First-principles data

- hexagonal LaPt$_2$Au$_3$ (space group P6/mmm, hexagonal): r2SCAN field gradient Vzz (Pt) -16.7 ×10²¹ V/m², field gradient's asymmetry (Pt) 0.00
- orthorhombic MnRhPdPt (space group Pmmm, orthorhombic): r2SCAN+SOC orbital moments (spins along c, Mn) 0.025 μB, orbital moments (spins along a, Mn) 0.031 μB
- monoclinic FrV$_2$Cl$_8$ (space group C2/m, monoclinic): HSE06 computed band gap 0.18 eV
- triclinic LaBi$_6$O$_4$(PO$_4$)$_4$ (space group P$\bar{1}$, triclinic): HSE06 computed band gap 1.19 eV
- tetragonal AgHg$_2$AlS$_4$ (space group I$\bar{4}$2m, tetragonal): GW (G₀W₀@r2SCAN) computed least direct gap 1.78 eV, computed band gap with spin-orbit coupling 1.76 eV, computed least direct gap with spin-orbit coupling 1.76 eV
- zincblende boron nitride, Ge on the B site ($\mathrm{Ge_{B}}$), in the growth limit that most favours this defect: r2SCAN with HSE06 band edges (remark: further charges may be stable) formation energy with Fermi level at valence band top (charge +1) 1.71 eV
- Bi3ScSe6 (space group P21/m), electrons: r2SCAN+SOC (remark: The undoped crystal's own electrons and holes change the coefficient by 10 μV/K or more up to 10¹⁹ per cm³ at 600 K and up to 10¹⁹ at 900 K, and the second set's often at heavier doping and lower temperature too. Those values hang on the gap, and on giving electrons and holes the same relaxation time. r2SCAN usually makes a gap too narrow. HSE06 gives these bands a gap of 0.56 eV) Seebeck coefficient at 600 K (doping 1e+21 per cm³) -15 μV/K
- V6Ru5Pt (space group Immm): r2SCAN states at the Fermi level per eV per atom of its element (V 3d) 1.23, states at the Fermi level per eV per atom of its element (Ru 4d) 0.67, states at the Fermi level per eV per atom of its element (Pt 5d) 0.41